Calculated properties

r2SCAN with semicore states run on a-InGaZnO4 (cooling rate 270 K/ps), O atom (bonded to 1 In and 2 Ga at 1.82 to 2.25 Å), pristine structure from quench run 2 (remark: such values missed their lab check; a learned potential made the glass) finished: nuclear quadrupole coupling constant C_Q of ¹⁷O = 4.63 MHz